Simulation summary

Au1 Pd3 Sn2 [P-3m1], -2% uniaxial strain along [1-100]; DFT (PBEsol); density of states within about 0.2 eV of the Fermi level 0.342 states/eV per atom; energy relative to the unstrained cell 1.857 meV/atom; uniaxial stress, positive in tension -1.875 GPa
Bi1 Pb1 [C2/m], +0.5% uniaxial strain along [100]; DFT (PBE); density of states within about 0.2 eV of the Fermi level 0.548 states/eV per atom; energy relative to the unstrained cell 0.042 meV/atom; uniaxial stress, positive in tension 0.061 GPa
Co1 Ni1 Si2 Ta1 [I-4m2]; DFT (LDA); density of states within about 0.2 eV of the Fermi level 0.649 states/eV per atom
B2 ZrRu [Pm-3m], at 10 GPa; revPBE; density of states within about 0.2 eV of the Fermi level 0.297 states/eV per atom; mean Fermi velocity 6.365 10⁵ m/s
B2 Fe3 Ni1 [Fmm2]; DFT (LDA); density of states within about 0.2 eV of the Fermi level 0.831 states/eV per atom; spin polarisation near the Fermi level -18.98 %; largest spin moment on one atom 1.923 μB
Al1 Co1 Ru1 Ta1 [P4mm]; DFT (LDA); density of states within about 0.2 eV of the Fermi level 0.577 states/eV per atom; mean Fermi velocity 2.833 10⁵ m/s
N1 Ti1; DFT (PBEsol); density of states within about 0.2 eV of the Fermi level 0.404 states/eV per atom; mean Fermi velocity 7.331 10⁵ m/s; shear modulus (Hill average) 200.5 GPa; Young's modulus (Hill average) 492.9 GPa; elastic constant C11 646.3 GPa; elastic constant C12 132.0 GPa; vs observed: shear modulus 173 GPa (Brillouin scattering), Young's modulus 343 GPa, C11 625 GPa (cubic), C12 165 GPa (cubic)
Cd1 S2 Sn1 [P4mm]; MS2 (remark: doubtful); density of states within about 0.2 eV of the Fermi level 0.094 states/eV per atom
Co5Ge2Si3 [P4/mmm], at 8 GPa; DFT (r2SCAN); density of states within about 0.2 eV of the Fermi level 0.311 states/eV per atom; spin polarisation near the Fermi level -17.01 %; largest spin moment on one atom 0.905 μB
NbWSSe3 [P3m1], -1% biaxial strain in the (0001) plane; PBE+D3(BJ); density of states within about 0.2 eV of the Fermi level 0.469 states/eV per atom; energy relative to the unstrained cell 2.999 meV/atom; mean in-plane stress, positive in tension -2.301 GPa
Ge1 O2 S2 Sn1 [Cmmm]; PBE+D3 (remark: doubtful); density of states within about 0.2 eV of the Fermi level 0.157 states/eV per atom
B3 In1 N4 [Imm2], at 3 GPa; DFT (LDA); density of states within about 0.2 eV of the Fermi level 0.064 states/eV per atom
Ca1 Ga2 [P6_3/mmc], +1% biaxial strain in the (0001) plane; revTPSS; density of states within about 0.2 eV of the Fermi level 0.133 states/eV per atom
ordered Hf0.5Zr0.5C [R-3m], +3% shear strain between [1-100] and [0001]; DFT (r2SCAN); density of states within about 0.2 eV of the Fermi level 0.126 states/eV per atom
D022 MoAl3, -0.8% uniaxial strain along [110]; DFT (r2SCAN); density of states within about 0.2 eV of the Fermi level 0.647 states/eV per atom; mean Fermi velocity 3.783 10⁵ m/s; energy relative to the unstrained cell 0.992 meV/atom; uniaxial stress, positive in tension -2.545 GPa
S1 Se1 Te4 Y4 [C2/m], at 4 GPa; PBE+D3(BJ) (remark: doubtful); density of states within about 0.2 eV of the Fermi level 0.109 states/eV per atom
HfW2VN2 [P4mm], at 6 GPa; DFT (PBE); density of states within about 0.2 eV of the Fermi level 0.399 states/eV per atom
Mn6RuPtN2 [P4/mmm], +1.5% biaxial strain in the (001) plane, other dimensions held; DFT (PBE) (remark: doubtful); density of states within about 0.2 eV of the Fermi level 0.702 states/eV per atom; spin polarisation near the Fermi level 11.11 %; largest spin moment on one atom 3.174 μB
B2 CoAl; DFT (PBEsol); density of states within about 0.2 eV of the Fermi level 0.410 states/eV per atom
Ni1 Ru5 [P-6m2]; DFT (r2SCAN); density of states within about 0.2 eV of the Fermi level 0.902 states/eV per atom
Cu1 Ni1 [P-6m2]; DFT (r2SCAN) (remark: doubtful); density of states within about 0.2 eV of the Fermi level 0.746 states/eV per atom; spin polarisation near the Fermi level -43.54 %; largest spin moment on one atom 0.293 μB
Co1 Ge2 Pd1 Pt2 Si2 [I4mm], +0.5% biaxial strain in the (001) plane; PW91; density of states within about 0.2 eV of the Fermi level 0.213 states/eV per atom
Cr1 Nb1 O4 [I-4m2]; vdW-DF-C09 (remark: doubtful); density of states within about 0.2 eV of the Fermi level 0.124 states/eV per atom; spin polarisation near the Fermi level 63.87 %
Ag1 Cl3 Li1 [R3c]; PBE+D4; density of states within about 0.2 eV of the Fermi level 0.572 states/eV per atom